* 8-formula-unit BaTiO3 perovskite supercell with 6 Ca substituted for Ba and 6 Zr for Ti, single special quasirandom structure, fully relaxed (zero stress), SG Cc: r²SCAN+rVV10 (remark: not checked against measurements) effective coordination number of Ca 6.7, largest displacement of Ca from its ideal site 0.49 Å, mean bond length of Zr 2.090 Å, shortest bond of Zr 2.034 Å, effective coordination number of Zr 5.9, largest displacement of Zr from its ideal site 0.13 Å